Simulation summary

Within HSE06, LiTaS3 (Pnma) (+1% biaxial strain in the (010) plane) is found to have a theoretical Eg (direct) of 1.565 eV.